DFT results

Crystal & Symmetry & Theory & Formation energy [eV/atom] \\
\hline
ZrSnTe4 & Cmc21 & vdW-DF3-opt2 & -0.54 \\
SnIrSe (tin iridium selenide) & Pbca & r²SCAN & -0.42 \\
1T'-TaTe2 & C2/m & rev-vdW-DF2 & -0.35 \\
AgIn2AsTe2 & I-4m2 & HSE & -0.38 \\
V₃Si₂O₈ & P2₁/c & r²SCAN+rVV10 & -2.77 \\
NiTaO4 & I41md & r²SCAN & -2.19 \\
Gd4Mg3Co2 & P2/m & r²SCAN & -0.09 \\
YNb₃O₉ (yttrium niobium oxide) & C2/c & r²SCAN & -2.99 \\
Sc₃AsTe₃ & P2₁/m & r²SCAN & -1.43 \\
LiAg₃Au₃ intermetallic & Cmmm & r²SCAN & -0.21 \\
Na2FeF5 & C2/c & HSE & -2.81 \\
MnRh₄ intermetallic & I4/m & r²SCAN & -0.17 \\